DFT results

Q: What does DFT-r2SCAN give for SnSiC (P-3m1) (+1.5% uniaxial strain along [1-100])?
A: The average strain perpendicular to the loading direction is -0.244 %.

Task: estimate the DFT-HSE06 result for Ga5AlP4As2 (P3m1) (-1% uniaxial strain along [11-20]).
Answer: average strain perpendicular to the loading direction 0.204 %

Task: estimate the DFT-r2SCAN result for BeHgZn2S4 (R3m) (+0.75% uniaxial strain along [1-100]).
Answer: average strain perpendicular to the loading direction -0.220 %

Task: estimate the DFT-PBEsol result for LiBeP (P4/nmm) (+1.5% uniaxial strain along [001]).
Answer: average strain perpendicular to the loading direction -0.185 %

Q: What does r²SCAN+rVV10 give for W4Se5Te3 (P3m1) (+3% uniaxial strain along [1-100])?
A: The average strain perpendicular to the loading direction is -0.543 %.

Q: What does DFT-r2SCAN give for ScInN2 (R3m) (+1.5% uniaxial strain along [0001])?
A: The average strain perpendicular to the loading direction is -0.377 %.

Task: estimate the HSE06+D3 result for Mg2H2O3 (P-3m1) (-3% uniaxial strain along [11-20]).
Answer: average strain perpendicular to the loading direction 0.646 %

Q: What does DFT-PBEsol give for InGaBP3 (P3m1) (-2% uniaxial strain along [0001])?
A: The average strain perpendicular to the loading direction is 0.536 %.

Task: estimate the DFT-r2SCAN result for w-BN (-1.5% uniaxial strain along [11-20]).
Answer: average strain perpendicular to the loading direction 0.138 %

Q: What does DFT-r2SCAN give for MgZn5O6 (P-3m1) (+0.5% uniaxial strain along [0001])?
A: The average strain perpendicular to the loading direction is -0.133 %.

Q: What does DFT-PBEsol give for tetragonal LaVO4 (I4_1/amd) (+3% uniaxial strain along [001])?
A: The average strain perpendicular to the loading direction is -0.970 %.

Task: estimate the DFT-r2SCAN result for CdI2-type PdTe2 (-1% uniaxial strain along [11-20]).
Answer: average strain perpendicular to the loading direction 0.377 %

Task: estimate the DFT-r2SCAN result for B2NP (P-4m2) (+1% uniaxial strain along [001]).
Answer: average strain perpendicular to the loading direction -0.192 %

Q: What does DFT-r2SCAN give for V2IrC (R3m) (-0.5% uniaxial strain along [11-20])?
A: The average strain perpendicular to the loading direction is 0.116 %.

Task: estimate the DFT-r2SCAN result for CsK2ScP2O8 (P-3m1) (-2.4% uniaxial strain along [11-20]).
Answer: average strain perpendicular to the loading direction 0.889 %

Task: estimate the DFT-r2SCAN result for Sn3Ge4C (P3m1) (+1% uniaxial strain along [0001]).
Answer: average strain perpendicular to the loading direction -0.164 %